DFT results

formula & symmetry & theory & remark & energy of mixing ΔE$_{mix}$ (reference states: ScAlO$_{3}$ and ScGaO$_{3}$, both in space group R32) [meV per atom] \\
\hline
Sc4AlGa3O12 & R3 & GGA-PBEsol & - & 0.014 \\
rhombohedral Sc$_{2}$AlGaO$_{6}$ (scandium aluminum gallium oxide) & R3 & GGA-PBE & doubtful: it includes the strain energy of another functional's geometry & -3.312 \\